Within r2SCAN, Cs2AgCl (R-3m) is found to have a density of 3.51 g/cm³, an energy relative to the most stable decomposition products of 97 meV per atom and an atomisation energy per atom of 2.41 eV atom⁻¹.
tetragonal LiBaAuSnAs (No. 129) was studied in PBEsol, where its 300 K nanowire resistivity for a square cross section 8 nm on a side equals 46.1 micro-ohm cm.
CsN3 (C2/m) was studied in r2SCAN, where its optical permittivity ε_opt equals 2.74.
Within GW (G0W0 from r²SCAN), hexagonal CsBa(CO₃)F (No. 187) is found to have a calculated VBM–CBM gap of 7.3 eV.
orthorhombic ordered Cs₀.₅Rb₀.₅Cl (No. 51) was studied in the Bethe-Salpeter equation (on r²SCAN's bands), where its total oscillator strength density of the lowest-lying bright exciton equals 2.48 per nm³, its E(S_1) − E(T_1) equals 143.1 meV, its oscillator strength of the first bright exciton along its strongest polarization direction equals 7.4 per nm³, its Bethe-Salpeter binding energy E_b of the first singlet exciton equals 0.932 eV, its energy of the first bright exciton relative to the lowest singlet exciton equals 42 meV and its offset above S_1 of the lowest singlet exciton that is not optically dark equals 42 meV.
tetragonal intermetallic LaAu₃In₄ (No. 123) was studied in r2SCAN, where its atomic volume equals 24 Å^3/atom.
hexagonal intermetallic ScCoSn (No. 194) was studied in r2SCAN, where its E_form equals -0.4 eV atom⁻¹.
orthorhombic potassium yttrium zinc telluride KYZnTe₃ (No. 63) was studied in r²SCAN+rVV10, where its E_form equals -1.3 eV atom⁻¹.
Within r2SCAN, AlB2-type YB2 (P6/mmm) is found to have a density of 5.04 g/cm³, an energy relative to the most stable decomposition products of -5 meV per atom, an atomisation energy per atom of 6.13 eV atom⁻¹ and a DOS at the Fermi level of 0.28 per eV per atom. In the lab, YB2 (P6/mmm) shows a density of 5.05 g/cm³ (AlB2 type, calculated from the unit cell).
LiBeSb (P63mc) was studied in r²SCAN, of the electrons alone, at long wavelengths, where its refractive index equals 3.423 and its birefringence Δn equals 0.126.
hexagonal intermetallic LiHg₅ (No. 189) was studied in r2SCAN, where its E_form equals -0.1 eV atom⁻¹.
trigonal Th₂PON (No. 156) was studied in r2SCAN, where its density equals 9.01 g/cm³, its energy relative to the most stable decomposition products equals -18 meV per atom and its atomisation energy per atom equals 7.15 eV atom⁻¹.